rev-vdW-DF2 run on reaction SiCH3* → CH3* + Si* on Ru/Si-terminated CsCl-type RuSi(110) finished: TS C···Si distance (bond cleavage) = 2.91 Å, magnitude of the imaginary frequency at the transition state in the rigid-slab approximation = 40 cm⁻¹, net Bader charge of the adsorbate at the transition state = 0.16 e, zero-point energy correction to the forward activation energy = -0.03 eV
rev-vdW-DF2 run on the reaction SiClCH3* → CH3* + SiCl* on Si-terminated PtSi(011) (axes b < a < c) finished: TS C···Si distance (bond cleavage) = 2.19 Å, magnitude of the imaginary frequency at the transition state in the rigid-slab approximation = 250 cm⁻¹, net Bader charge of the adsorbate at the transition state = 0.04 e, zero-point energy correction to the forward activation energy = -0.05 eV
rev-vdW-DF2 run on decomposition of adsorbed SiH2CH2CHCH2 to adsorbed CH2CHCH2 and adsorbed SiH2 on Co/Si-terminated CoSi2(110) (remark: the barrier may be too low, as DFT didn't follow the whole path; a much lower path may exist) finished: TS C···Si distance (bond cleavage) = 2.60 Å, magnitude of the imaginary frequency at the transition state in the rigid-slab approximation = 85 cm⁻¹, net Bader charge of the adsorbate at the transition state = -0.26 e, zero-point energy correction to the forward activation energy = -0.07 eV
rev-vdW-DF2 run on surface reaction SiICH3_ads → CH3_ads + SiI_ads on tetragonal MoSi2(112), Si termination (remark: the surface itself rearranges) finished: TS C···Si distance (bond cleavage) = 2.14 Å, magnitude of the imaginary frequency at the transition state in the rigid-slab approximation = 141 cm⁻¹, net Bader charge of the adsorbate at the transition state = -0.31 e, zero-point energy correction to the forward activation energy = -0.05 eV
rev-vdW-DF2 run on reaction cyclo[C(CH2CH3)(Si)CHCHCHCH]* → (EtCp)* + Si* on Si-terminated NiSi2(111) finished: TS C···Si distance (bond cleavage) = 2.19 Å, magnitude of the imaginary frequency at the transition state in the rigid-slab approximation = 133 cm⁻¹, net Bader charge of the adsorbate at the transition state = -0.27 e, zero-point energy correction to the forward activation energy = -0.05 eV
rev-vdW-DF2 run on surface reaction SiH3CH2CHCH2(a) → CH2CHCH2(a) + SiH3(a) over Ni-terminated Ni2Si(100) (δ phase, axes b < a < c) (remark: the barrier may be too low, as DFT didn't follow the whole path; it probably has a faster way to split) finished: TS C···Si distance (bond cleavage) = 2.81 Å, magnitude of the imaginary frequency at the transition state in the rigid-slab approximation = 146 cm⁻¹, net Bader charge of the adsorbate at the transition state = -0.32 e, zero-point energy correction to the forward activation energy = -0.07 eV
rev-vdW-DF2 run on surface reaction SiH(CH3)2_ads → SiHCH3_ads + CH3_ads over Cu(111) finished: TS C···Si distance (bond cleavage) = 2.80 Å, magnitude of the imaginary frequency at the transition state in the rigid-slab approximation = 117 cm⁻¹, net Bader charge of the adsorbate at the transition state = 0.00 e, zero-point energy correction to the forward activation energy = -0.05 eV
rev-vdW-DF2 run on surface reaction SiF3CH3_ads → CH3_ads + SiF3_ads over Ir(111) (remark: a much lower path may exist; DFT didn't follow the whole path) finished: TS C···Si distance (bond cleavage) = 2.00 Å, magnitude of the imaginary frequency at the transition state in the rigid-slab approximation = 106 cm⁻¹, net Bader charge of the adsorbate at the transition state = -0.07 e, zero-point energy correction to the forward activation energy = -0.04 eV
rev-vdW-DF2 run on surface reaction SiF3CH3_ads → CH3_ads + SiF3_ads on tetragonal WSi2(112), Si termination finished: TS C···Si distance (bond cleavage) = 2.23 Å, magnitude of the imaginary frequency at the transition state in the rigid-slab approximation = 388 cm⁻¹, net Bader charge of the adsorbate at the transition state = -0.32 e, zero-point energy correction to the forward activation energy = -0.05 eV